Computed values

orthorhombic SrZn2O3 (No. 71)
functional: r2SCAN (on a learned potential's structures, which DFT didn't relax again where its forces were small, with any size correction from that potential's own relaxations)
migration barrier for interstitial H in all three directions: 1.033 eV

orthorhombic ZnCrO4 (No. 63)
functional: r2SCAN (on a learned potential's structures, which DFT didn't relax again where its forces were small, with any size correction from that potential's own relaxations)
remark: here with no correction for the supercell's size
migration barrier for interstitial H in all three directions: 0.851 eV

langasite-type La3Ga5ZrO14
functional: r2SCAN (on a learned potential's structures, which DFT didn't relax again where its forces were small, with any size correction from that potential's own relaxations)
migration barrier for interstitial H in all three directions: 0.602 eV

double perovskite Sr2CaWO6 (No. 14)
functional: r2SCAN (on a learned potential's structures, which DFT didn't relax again where its forces were small, with any size correction from that potential's own relaxations)
migration barrier for interstitial H in all three directions: 0.554 eV